## In<sub>3</sub>Ta<sub>6</sub>C<sub>4</sub> in P-6m2, compare: mixture
RPBE against the same mixture relaxed again results
RPBE energy relative to the mixture of competing phases: 64 meV/atom

## Ba7Ca8SnO16 in Pmn21, compare: mixture
RPBE against the same mixture relaxed again results
RPBE energy relative to the mixture of competing phases: 63 meV/atom

## NiZrSb in Pnma, compare: mixture
RPBE against the same mixture relaxed again results
RPBE energy relative to the mixture of competing phases: 29 meV/atom

## Sc<sub>16</sub>Ge<sub>11</sub>Te in P-4, compare: mixture
RPBE against the same mixture relaxed again results
RPBE energy relative to the mixture of competing phases: 28 meV/atom

## Re<sub>3</sub>Mo<sub>4</sub>W<sub>4</sub>Si<sub>22</sub> in C2/m, compare: mixture
RPBE against the same mixture relaxed again results
RPBE energy relative to the mixture of competing phases: 30 meV/atom

## Lu2Hf2N in P-3m1, compare: mixture
RPBE against the same mixture relaxed again results
RPBE energy relative to the mixture of competing phases: 116 meV/atom

## BaIrSi3 in I4mm, compare: mixture
RPBE against the same mixture relaxed again results
RPBE energy relative to the mixture of competing phases: 42 meV/atom

## PtTa<sub>7</sub>B<sub>8</sub> in Pmmn, compare: mixture
RPBE against the same mixture results
RPBE energy relative to the mixture of competing phases: 6 meV/atom

## Al<sub>3</sub>Co<sub>3</sub>La in P4/nmm, compare: mixture
RPBE against the same mixture relaxed again results
RPBE energy relative to the mixture of competing phases: 22 meV/atom

## CuAsTe in Pnma, compare: mixture
RPBE against the same mixture relaxed again results
RPBE energy relative to the mixture of competing phases: 16 meV/atom

## Bi<sub>5</sub>Sc<sub>9</sub>O<sub>5</sub> in P4/n, compare: mixture
RPBE against the same mixture relaxed again results
RPBE energy relative to the mixture of competing phases: 32 meV/atom

## Zn<sub>3</sub>NiMo<sub>6</sub>N<sub>2</sub> in P2<sub>1</sub>, compare: mixture
RPBE against the same mixture relaxed again results
RPBE energy relative to the mixture of competing phases: 8 meV/atom

## HfCo<sub>2</sub>Ge in Fm-3m, compare: mixture
RPBE against the same mixture relaxed again results
RPBE energy relative to the mixture of competing phases: 63 meV/atom

## Os3Ir2ZnSi4 in R-3m, compare: mixture
RPBE against the same mixture relaxed again results
RPBE energy relative to the mixture of competing phases: 89 meV/atom

## Sc<sub>16</sub>Zn<sub>7</sub>RaO<sub>32</sub> in P-43m, compare: mixture
RPBE against the same mixture relaxed again results
RPBE energy relative to the mixture of competing phases: 44 meV/atom

## Al<sub>3</sub>CrC<sub>3</sub> in P6<sub>3</sub>/mmc, compare: mixture
RPBE against the same mixture relaxed again results
RPBE energy relative to the mixture of competing phases: 127 meV/atom

## Nb<sub>6</sub>Ta<sub>6</sub>Cu<sub>13</sub>O<sub>36</sub> in C2/m, compare: mixture
RPBE against the same mixture relaxed again results
RPBE energy relative to the mixture of competing phases: 25 meV/atom

## IrMgBa in P4/nmm, compare: mixture
RPBE against the same mixture relaxed again results
RPBE energy relative to the mixture of competing phases: 49 meV/atom

## In<sub>2</sub>Ba<sub>3</sub>N<sub>4</sub> in C2/c, compare: mixture
RPBE against the same mixture relaxed again results
RPBE energy relative to the mixture of competing phases: 298 meV/atom

## CsNb2O4 in Pmm2, compare: mixture
RPBE against the same mixture relaxed again results
RPBE energy relative to the mixture of competing phases: 40 meV/atom

## ScCuSb in P3m1, compare: mixture
RPBE against the same mixture relaxed again results
RPBE energy relative to the mixture of competing phases: 54 meV/atom

## Zr<sub>2</sub>O<sub>3</sub> in P-4m2, compare: mixture
RPBE against the same mixture relaxed again results
RPBE energy relative to the mixture of competing phases: 54 meV/atom

## GaFe<sub>3</sub>Te<sub>2</sub> in P6<sub>3</sub>/mmc, compare: mixture
RPBE against the same mixture relaxed again results
RPBE energy relative to the mixture of competing phases: 30 meV/atom

## Sc4V6C9 in Cm, compare: mixture
RPBE against the same mixture relaxed again results
RPBE energy relative to the mixture of competing phases: 82 meV/atom